C1 Hf4 N5 Zr2 in C2/m by PET-OMat-S (machine-learned potential) → G_Hill 145.0 GPa, isotropic Young's modulus in the Voigt–Reuss–Hill (VRH) scheme 363.1 GPa, Poisson's ratio (Hill) 0.252, polycrystalline longitudinal sound velocity 6.221 km s⁻¹, S-wave velocity of the polycrystalline material 3.582 km s⁻¹, elastic Debye temperature θD 517.6 K
Ag1 Bi1 F4 in I41md, Sn substituting for Bi (Sn_Bi), 1 of 4 replaced by DFT (r2SCAN) → unit-cell edge length a 7.611 angstrom, c 7.411 angstrom, average distance from the dopant site to its 6 nearest neighbors 2.143 angstrom, relative variation of the volume per atom -2.273 %